HSE06 on r²SCAN geometries predicts that an O atom (bonded to 2 In and 2 Ga; 3.65 Å from the defect) at an O vacancy (charge +2; the missing O was bonded to 3 In and 1 Ga; nearest metals In at 2.1 Å, Ga at 2.3 Å, In at 2.5 Å, In at 3.0 Å and Ga at 3.3 Å) in amorphous InGaZnO4 (a-InGaZnO4) (remark: such values missed their lab check; a learned potential made the glass; includes a lasting rearrangement of the glass; the sign means little, as η is near 1) has a C_Q (e²qQ/h) of ¹⁷O of 1.01 MHz.